Simulation summary

r2SCAN+SOC gives a neutral S vacancy (site 6 of 10) in TaMo4S10 (space group Cm) (30-atom cell, from the pure elements) (remark: doubtful: it includes the strain energy of another functional's geometry) a ΔEf of 2.98 eV.

PET-MAD-S 1.6 (machine-learned potential) predicts that the neutral Y self-interstitial (Yᵢ) in Y₄Sb₃S (space group Cmmm) (vs. pure elements, 32 atoms/cell) has a ΔEf of 3.49 eV.

PBEsol gives a neutral Rb vacancy defect (Vac_{Rb}) (12-fold site) in Rb₃NiO₂ (space group P4₁2₁2) (vs. pure elements, 24 atoms/cell) a ΔEf of 0.33 eV.

PET-OMAD-S (machine-learned potential) predicts that a neutral Si-on-Ge antisite defect (Si_{Ge}) in TaWGeSi₃ (space group P4mm) (vs. pure elements, 24 atoms/cell) has a ΔEf of -0.56 eV.